Calculated properties

Within PET-OMAD-S+D3(BJ) (machine-learned potential), rutile titanium dioxide (sheared by +3.6% between the [110] and [001] axes) is found to have an E_strained − E_unstrained of 4.862 meV atom⁻¹ and a tangential stress of 4.241 GPa. Within CHGNet 0.3.0+D3(BJ) (machine-learned potential), strontium nitride chloride (R-3m, #166) (+2% biaxial (0001) strain at constant perpendicular cell length) is found to have an E_strained − E_unstrained of 5.788 meV atom⁻¹ and a ⟨σ∥⟩ (tension positive) of 1.895 GPa. Within PET-MAD-S 1.6 (machine-learned potential), AlGa3In2P6 (Cm, #8) (biaxially strained by +1.6% in the (100) plane) is found to have an E_strained − E_unstrained of 5.393 meV atom⁻¹ and a ⟨σ∥⟩ (tension positive) of 2.384 GPa. Within PET-OMat-S (machine-learned potential), C14 Laves phase TiFe2 (P63/mmc) (-2.4% biaxial strain in the (0001) plane) is found to have an E_strained − E_unstrained of 10.94 meV atom⁻¹ and a ⟨σ∥⟩ (tension positive) of -6.085 GPa.